First-principles data

DFT (LDA) gives a 2D slab of Mo2ZrSe4Te2 [No. 8] (1L) (remark: doubtful) an electron affinity of 5.16 eV.
DFT-PBEsol gives a (100) slab of AgTbTe2 [No. 113] (13.9 Å slab) (remark: not the ground state) an electron affinity of 5.19 eV.